Calculated properties

In$_{7}$Ag$_{4}$Au (space group Amm2, no. 38), neutral interstitial gold, 24-atom cell
functional: r²SCAN
largest displacement magnitude among host-lattice atoms: 0.620 Å

CaOF (space group C2/m, no. 12), nitrogen on the oxygen site, 12.5% N
functional: GGA-PBEsol
total magnetic moment per cell: 1 μB
largest on-site spin moment: 0.353 μB

GaSi$_{3}$C$_{3}$N (space group Pm, no. 6), neutral gallium-site vacancy, 32-atom cell
functional: PBE0-1/3
calculated gap between the highest occupied and lowest unoccupied levels: 1.317 eV
total magnetic moment per cell: 3 μB
largest on-site spin moment: 0.506 μB

Au$_{3}$Sb$_{2}$ (space group R$\bar{3}$m, no. 166), arsenic on the antimony site, 1 in 14
functional: HSE
density of states within about 0.4 eV of the Fermi energy: 0.380 states/eV per atom